| crystal | case | functional | remark | result |
|---|---|---|---|---|
| clean (100)-oriented TiN surface | reaction Hf(OiPr)4 → C12H27HfO4* + H* (by C-H scission, on the surface's metal atoms; Hf(OiPr)4 = tetraisopropoxohafnium), 1.78 nm² cell | rev-vdW-DF2//r²SCAN+rVV10 | r2SCAN+rVV10 missed its lab check on barriers | activation barrier (from the adsorbed state) 1.83 eV; transition-state energy (relative to the separated reactants) -1.57 eV |
| bare AlN(10-10) | C atom (in C5H7O2; bonded to 3 H and C; C-C 1.53 Å) of reacted acetylacetone (enol) (split into C5H7O2 (on Al and N) and H (on N)), coverage 1.08 per nm² | r²SCAN on r²SCAN+rVV10 geometries | other products may be lower | Bader charge of C (ground state) 0.01 e; Bader charge of C (with the core hole, counting its charge) -1.10 e; adsorbate's gain of Bader electrons with the core hole (which overstates the charge transfer) 0.22 |
| TaN(101̄1) surface reaction Ta(NH₂)Cl₄* → Ta(NH₂)Cl₃* + Cl* (ε phase, N-terminated slab) | - | harmonic transition-state theory on r²SCAN+rVV10//rev-vdW-DF2 | the same calculation in rev-vdW-DF2 missed its lab check on barriers | log10 of the backward rate constant in s⁻¹ (300 °C, per site at unit coverages) -0.9 |
| InGaZnO₄ in a low-density amorphous state at 4.75 g/cm³ | O atom (bonded to 1 Ga and 2 Zn; 3.79 Å from the defect) at interstitial H (charge +1; as a hydroxyl; nearest metals Zn at 2.4 Å, In at 2.5 Å, Zn at 2.8 Å, Zn at 2.9 Å and Ga at 3.2 Å) | r²SCAN | not checked against measurements; a learned potential made the glass; includes a lasting rearrangement of the glass; without the cell's charged background, about 0.2 eV higher per unit of positive charge; with the core hole its sign may differ | initial-state O 1s binding-energy shift (relative to its element's mean in the defect-free film) -0.78 eV; initial-state O 1s binding-energy shift (relative to the same atom without the defect) -0.12 eV |
| hexagonal GaN | vacancy–vacancy complex (V_{Ga}–V_{N}), charge +1, spin 1/2, about C1 symmetry, nucleus: Ga with 4 N at 1.93 to 1.96 Å, 1.93 Å from the atom with the most spin | DD-PBE0 on HSE06 geometries | the isotropic part lacks core polarization | isotropic ⁶⁹Ga hyperfine coupling a -94.0 MHz; axial ⁶⁹Ga hyperfine coupling b (A∥ = a + 2b) 0.85 MHz |
| SiO2 on Si(001) | O atom (bonded to 1 P at 1.61 Å and 1 Si at 1.62 Å with an angle of 143°; bonded to the added P; 4.2 Å into the amorphous SiO2 from the interface) at a Si dangling bond (backed by three O) with P in place of the Si (charge 0; 3.1 Å into the amorphous SiO2 from the interface) in a stack | HSE | one small model of the interface | intrinsic-atomic-orbital (IAO) charge of O (ground state) -0.88 e |
| bare Si(100), with buckled dimers (p(2×2)) | C atom (in CH3; bonded to 3 H, and to Si of the surface) of reacted ZnMe2 (split into CH3Zn (on Si) and CH3 (on Si)), coverage 0.85 per nm² | r²SCAN ΔSCF on r²SCAN+rVV10 geometries | not checked against measurements; other products may be lower | core-level C 1s binding-energy shift (relative to C bonded to 3 H and Zn in gaseous ZnMe2) -0.38 eV; initial-state part of the C 1s shift (relative to C bonded to 3 H and Zn in gaseous ZnMe2) 1.40 eV; final-state (screening) part of the C 1s shift (relative to C bonded to 3 H and Zn in gaseous ZnMe2) -1.78 eV |
| (111) face of bare gold | ordered monolayer of the thiol C6HF5S (R-SH → RS* + ½ H2, R = pentafluorophenyl), 2.75 molecules per nm², 1 per cell | rev-vdW-DF2 | not checked against measurements; without the metal adatoms that real thiolates bind; without the herringbone reconstruction | reaction energy per molecule (from the uncoated surface and the gas, negative if favourable) -0.78 eV; reaction energy per area (from the uncoated surface and the gas, negative if favourable) -2.1 eV/nm² |